Simulation summary

Boltzmann equation in PET-MAD, on a structure that the potential relaxed and DFT didn't run on orthorhombic Mg1 N2 Si1 in Pna21, temperature: 300 finished: direction-averaged lattice thermal conductivity at 300 K from the phonon BTE with a machine-learning interatomic potential = 50.17 W m-1 K-1, lattice thermal conductivity along the most conductive direction at 300 K from the Boltzmann transport equation with a machine-learned potential = 51.86 W m-1 K-1, lattice thermal conductivity along the least conductive direction at 300 K (BTE, machine-learned potential) = 47.51 W m-1 K-1, κ_L anisotropy (max/min) at 300 K from the phonon BTE with an ML potential = 1.09, orientation-averaged phonon thermal conductivity at 300 K excluding phonon-isotope scattering (BTE with MLIP force constants) = 52.26 W m-1 K-1, avg. phonon linewidth/frequency (300 K, BTE, ML potential) = 0.46 %
Boltzmann equation in PET-MAD, on a structure that the potential relaxed and DFT didn't run on rhombohedral Pt2 Se3 in R-3m, temperature: 300, grain: 50 (remark: without scattering by electrons; metallic, and in good metals electrons carry most of the heat; the lattice part leaves out scattering by electrons, so may be too high) finished: direction-averaged lattice thermal conductivity at 300 K from the phonon BTE with a machine-learning interatomic potential = 20.06 W m-1 K-1, orientation-averaged phonon thermal conductivity at 300 K excluding phonon-isotope scattering (BTE with MLIP force constants) = 20.85 W m-1 K-1, direction-averaged κ_L for 50 nm grains at 300 K from the phonon BTE with an MLIP = 8.04 W m-1 K-1
Boltzmann equation in PET-OMat, on a structure that the potential relaxed and DFT didn't run on Co2V2O7 in C2/c, temperature: 300 finished: direction-averaged lattice thermal conductivity at 300 K from the phonon BTE with a machine-learning interatomic potential = 2.74 W m-1 K-1, lattice thermal conductivity along the most conductive direction at 300 K from the Boltzmann transport equation with a machine-learned potential = 3.18 W m-1 K-1, lattice thermal conductivity along the least conductive direction at 300 K (BTE, machine-learned potential) = 2.39 W m-1 K-1, κ_L anisotropy (max/min) at 300 K from the phonon BTE with an ML potential = 1.33, orientation-averaged phonon thermal conductivity at 300 K excluding phonon-isotope scattering (BTE with MLIP force constants) = 2.75 W m-1 K-1, avg. phonon linewidth/frequency (300 K, BTE, ML potential) = 3.37 %
Boltzmann equation in PET-MAD, on a structure that the potential relaxed and DFT didn't run on tetragonal Cu1 In1 Se2 in P-4m2, temperature: 300 finished: direction-averaged lattice thermal conductivity at 300 K from the phonon BTE with a machine-learning interatomic potential = 7.08 W m-1 K-1, lattice thermal conductivity along the most conductive direction at 300 K from the Boltzmann transport equation with a machine-learned potential = 7.50 W m-1 K-1, lattice thermal conductivity along the least conductive direction at 300 K (BTE, machine-learned potential) = 6.24 W m-1 K-1, κ_L anisotropy (max/min) at 300 K from the phonon BTE with an ML potential = 1.20, orientation-averaged phonon thermal conductivity at 300 K excluding phonon-isotope scattering (BTE with MLIP force constants) = 7.13 W m-1 K-1, avg. phonon linewidth/frequency (300 K, BTE, ML potential) = 4.60 % [experiment: Cu1 In1 Se2 (chalcopyrite, I-42d): thermal conductivity = 0.086 W/(cm K)]
Boltzmann equation in PET-MAD, on a structure that the potential relaxed and DFT didn't run on orthorhombic Be1 Hg2 Te3 in Cmc21, temperature: 300 finished: direction-averaged lattice thermal conductivity at 300 K from the phonon BTE with a machine-learning interatomic potential = 0.974 W m-1 K-1, lattice thermal conductivity along the most conductive direction at 300 K from the Boltzmann transport equation with a machine-learned potential = 1.14 W m-1 K-1, lattice thermal conductivity along the least conductive direction at 300 K (BTE, machine-learned potential) = 0.70 W m-1 K-1, κ_L anisotropy (max/min) at 300 K from the phonon BTE with an ML potential = 1.63, orientation-averaged phonon thermal conductivity at 300 K excluding phonon-isotope scattering (BTE with MLIP force constants) = 0.98 W m-1 K-1, avg. phonon linewidth/frequency (300 K, BTE, ML potential) = 3.69 %
Boltzmann equation in PET-MAD, on a structure that the potential relaxed and DFT didn't run on monoclinic In6 S7 in P21/m, temperature: 300 finished: direction-averaged lattice thermal conductivity at 300 K from the phonon BTE with a machine-learning interatomic potential = 0.82 W m-1 K-1, lattice thermal conductivity along the most conductive direction at 300 K from the Boltzmann transport equation with a machine-learned potential = 1.33 W m-1 K-1, lattice thermal conductivity along the least conductive direction at 300 K (BTE, machine-learned potential) = 0.53 W m-1 K-1, κ_L anisotropy (max/min) at 300 K from the phonon BTE with an ML potential = 2.49, orientation-averaged phonon thermal conductivity at 300 K excluding phonon-isotope scattering (BTE with MLIP force constants) = 0.82 W m-1 K-1, avg. phonon linewidth/frequency (300 K, BTE, ML potential) = 5.40 %
Boltzmann equation in PET-MAD, on a structure that the potential relaxed and DFT didn't run on CaWO4 in I41/a, temperature: 300 finished: direction-averaged lattice thermal conductivity at 300 K from the phonon BTE with a machine-learning interatomic potential = 2.76 W m-1 K-1, lattice thermal conductivity along the most conductive direction at 300 K from the Boltzmann transport equation with a machine-learned potential = 2.89 W m-1 K-1, lattice thermal conductivity along the least conductive direction at 300 K (BTE, machine-learned potential) = 2.49 W m-1 K-1, κ_L anisotropy (max/min) at 300 K from the phonon BTE with an ML potential = 1.16, orientation-averaged phonon thermal conductivity at 300 K excluding phonon-isotope scattering (BTE with MLIP force constants) = 2.77 W m-1 K-1, avg. phonon linewidth/frequency (300 K, BTE, ML potential) = 2.90 % [experiment: thermal conductivity = 4.6 W/(m K) (single crystal)]
Boltzmann equation in PET-MAD, on a structure that the potential relaxed and DFT didn't run on orthorhombic Ba1 Cu2 Te2 in Pnma, temperature: 300 finished: direction-averaged lattice thermal conductivity at 300 K from the phonon BTE with a machine-learning interatomic potential = 0.65 W m-1 K-1, lattice thermal conductivity along the most conductive direction at 300 K from the Boltzmann transport equation with a machine-learned potential = 0.80 W m-1 K-1, lattice thermal conductivity along the least conductive direction at 300 K (BTE, machine-learned potential) = 0.52 W m-1 K-1, κ_L anisotropy (max/min) at 300 K from the phonon BTE with an ML potential = 1.52, orientation-averaged phonon thermal conductivity at 300 K excluding phonon-isotope scattering (BTE with MLIP force constants) = 0.66 W m-1 K-1, avg. phonon linewidth/frequency (300 K, BTE, ML potential) = 6.22 % [experiment: thermal conductivity = 2.3 W/(m K) (300 K, as-prepared, degenerate semiconductor, probably Cu-deficient)]
Boltzmann equation in PET-MAD, on a structure that the potential relaxed and DFT didn't run on trigonal La1 O6 Sb1 Ti1 in P312, temperature: 300 finished: direction-averaged lattice thermal conductivity at 300 K from the phonon BTE with a machine-learning interatomic potential = 5.93 W m-1 K-1, lattice thermal conductivity along the most conductive direction at 300 K from the Boltzmann transport equation with a machine-learned potential = 6.36 W m-1 K-1, lattice thermal conductivity along the least conductive direction at 300 K (BTE, machine-learned potential) = 5.05 W m-1 K-1, κ_L anisotropy (max/min) at 300 K from the phonon BTE with an ML potential = 1.26, orientation-averaged phonon thermal conductivity at 300 K excluding phonon-isotope scattering (BTE with MLIP force constants) = 5.94 W m-1 K-1, avg. phonon linewidth/frequency (300 K, BTE, ML potential) = 1.92 %
Boltzmann equation in PET-MAD, on a structure that the potential relaxed and DFT didn't run on TiSi2O6 in P42/mnm, temperature: 300 finished: direction-averaged lattice thermal conductivity at 300 K from the phonon BTE with a machine-learning interatomic potential = 15.36 W m-1 K-1, lattice thermal conductivity along the most conductive direction at 300 K from the Boltzmann transport equation with a machine-learned potential = 17.59 W m-1 K-1, lattice thermal conductivity along the least conductive direction at 300 K (BTE, machine-learned potential) = 14.24 W m-1 K-1, κ_L anisotropy (max/min) at 300 K from the phonon BTE with an ML potential = 1.24, orientation-averaged phonon thermal conductivity at 300 K excluding phonon-isotope scattering (BTE with MLIP force constants) = 15.48 W m-1 K-1, avg. phonon linewidth/frequency (300 K, BTE, ML potential) = 1.65 %
Boltzmann equation in PET-OMat, on a structure that the potential relaxed and DFT didn't run on tetragonal spinel Mn3O4, temperature: 300 (remark: without scattering by spins) finished: direction-averaged lattice thermal conductivity at 300 K from the phonon BTE with a machine-learning interatomic potential = 12.05 W m-1 K-1, lattice thermal conductivity along the most conductive direction at 300 K from the Boltzmann transport equation with a machine-learned potential = 14.29 W m-1 K-1, lattice thermal conductivity along the least conductive direction at 300 K (BTE, machine-learned potential) = 7.56 W m-1 K-1, κ_L anisotropy (max/min) at 300 K from the phonon BTE with an ML potential = 1.89, orientation-averaged phonon thermal conductivity at 300 K excluding phonon-isotope scattering (BTE with MLIP force constants) = 12.06 W m-1 K-1, aa component of the lattice thermal conductivity tensor at 300 K (phonon Boltzmann equation, ML interatomic potential) = 14.29 W m-1 K-1 [experiment: thermal conductivity = 7.23 W/(m K) (ceramic, 310.9 K, bulk density 4.21 g/cm3, not fully dense)]
Boltzmann equation in PET-MAD, on a structure that the potential relaxed and DFT didn't run on monoclinic I1 Na1 O8 Te2 in C2/c, temperature: 300 finished: direction-averaged lattice thermal conductivity at 300 K from the phonon BTE with a machine-learning interatomic potential = 2.57 W m-1 K-1, lattice thermal conductivity along the most conductive direction at 300 K from the Boltzmann transport equation with a machine-learned potential = 3.23 W m-1 K-1, lattice thermal conductivity along the least conductive direction at 300 K (BTE, machine-learned potential) = 1.48 W m-1 K-1, κ_L anisotropy (max/min) at 300 K from the phonon BTE with an ML potential = 2.18, orientation-averaged phonon thermal conductivity at 300 K excluding phonon-isotope scattering (BTE with MLIP force constants) = 2.58 W m-1 K-1, avg. phonon linewidth/frequency (300 K, BTE, ML potential) = 2.45 %